Simulation summary

| Compound | Symmetry | System | Theory | Remark | Result |
|---|---|---|---|---|---|
| ErCoGe | P4/nmm, No. 129 | - | DFT (r2SCAN) | 4f moments left out | net magnetic moment μ 0.0 μB/atom |
| V₆InSn | Pmma, No. 51 | - | DFT (r2SCAN) | - | E_f -0.1 eV atom⁻¹ |
| Ba₂SrFeN₃ | Pm, No. 6 | - | DFT (r2SCAN) | - | density 5.08 g/cc; energy relative to competing phases 18 meV/atom; crystal binding energy relative to isolated atoms 4.30 eV atom⁻¹ |
| infinite-layer SrCuO₂ | - | - | r2SCAN+U | - | compression modulus 123 GPa |
| Mn3AlB | Pm-3m | - | DFT (r2SCAN) | - | G-modulus 88 GPa; Young's modulus 203 GPa |
| LiMn₂Al | Fm-3m, No. 225 | - | DFT (r2SCAN) | - | density 4.09 g/cc; energy relative to competing phases 47 meV/atom; crystal binding energy relative to isolated atoms 3.03 eV atom⁻¹; DOS at E_F 0.29 per eV per atom |
| Pt2Ga2Te5 | P-3m1 | no spin | r2SCAN+rVV10 | - | E_f -0.4 eV atom⁻¹ |
| Nb₄W₅Bi | P4/m, No. 83 | - | DFT (r2SCAN) | - | G-modulus 84 GPa; Young's modulus 225 GPa |